Task: estimate the r2SCAN+rVV10 result for FNaO3U (space group R3m, rhombohedral).
Answer: density 6.89 g/cm³, energy above competing phases -17 meV/atom and cohesive energy 5.93 eV/atom

Task: estimate the r2SCAN+U result for BaCoF6Tl (space group F-43m, cubic).
Answer: density 6.28 g/cm³ and energy above competing phases 62 meV/atom

Task: estimate the DFT-r2SCAN result for SbSnTi (space group Fmmm, orthorhombic).
Answer: density 7.33 g/cm³, energy above competing phases 82 meV/atom, cohesive energy 3.79 eV/atom and states at Fermi level 0.51 per eV per atom

Q: What does DFT-r2SCAN give for BiCa (space group P63/mmc, hexagonal)?
A: The density is 5.95 g/cm³, the cohesive energy is 3.12 eV/atom and the states at Fermi level is 0.259 per eV per atom.

In experiments on BHO2 (phase not stated), the density is 2.486 g/cm³.
Task: estimate the r2SCAN+rVV10 result for BHO2 (space group Pna21, orthorhombic).
Answer: density 2.70 g/cm³ and cohesive energy 5.58 eV/atom

Q: What does DFT-r2SCAN give for CaLi2Rh (space group Fm-3m, cubic)?
A: The density is 3.80 g/cm³, the energy above competing phases is 144 meV/atom, the cohesive energy is 2.73 eV/atom and the states at Fermi level is 0.47 per eV per atom.

Q: What does DFT-r2SCAN give for C1b AgAsMg?
A: The density is 5.54 g/cm³, the energy above competing phases is 58 meV/atom and the cohesive energy is 2.87 eV/atom.

Q: What does r2SCAN+rVV10 give for HfMoSe4 (space group Pm, monoclinic)?
A: The density is 7.30 g/cm³, the energy above competing phases is 211 meV/atom, the cohesive energy is 4.85 eV/atom and the states at Fermi level is 0.51 per eV per atom.

Task: estimate the r2SCAN+rVV10 result for Bi2TaNbO8 (space group C2).
Answer: density 8.72 g/cm³, energy above competing phases 22 meV/atom and cohesive energy 5.98 eV/atom

Task: estimate the DFT-r2SCAN result for Pt2TiGa (space group I4/mmm).
Answer: density 14.07 g/cm³, energy above competing phases 37 meV/atom, cohesive energy 5.58 eV/atom and states at Fermi level 0.36 per eV per atom

Task: estimate the DFT-r2SCAN result for B2CZr2 (space group P63/mmc, hexagonal).
Answer: density 6.28 g/cm³, energy above competing phases 42 meV/atom, cohesive energy 7.27 eV/atom and states at Fermi level 0.10 per eV per atom

Task: estimate the DFT-r2SCAN result for Al9Au (space group Cmcm, orthorhombic).
Answer: density 4.37 g/cm³, energy above competing phases 45 meV/atom, cohesive energy 3.67 eV/atom and states at Fermi level 0.34 per eV per atom